DFT results

Formula & Space group & Theory & Mean density of states in a window of roughly ±0.2 eV centred on E$_F$ [states/eV per atom] \\
\hline
CaMgCd2Al2 & P-3m1 & DFT-PBEsol & 0.408 \\